Calculated properties

r²SCAN run on V_C near the Al2O3/4H-SiC(0001) interface, site bound to 4 Si in 4H-SiC, 4.0 Å from interface 1, where its (0001) silicon face meets Al2O3 (remark: one site in one model; the same calculation in HSE06 missed its lab check) finished: defect effective U parameter centered on charge state +1 = 0.21 eV, defect effective U parameter centered on charge state 0 = 1.02 eV, defect effective U parameter centered on charge state -1 = 0.05 eV
HSE06+D3(BJ) run on interstitial O near the interface of amorphous Al2O3 on monolayer MoS2, 0.2 Å into the monolayer MoS2 from interface 1, bonded to 1 S at charge 0, bonded to 1 Al + 1 S at charge -2 (remark: one site in one model; includes a wider rearrangement of the stack; the defect moves or rebonds away from this site; not converged with the cell's size; this method missed its lab check) finished: defect effective U parameter centered on charge state -1 = -0.07 eV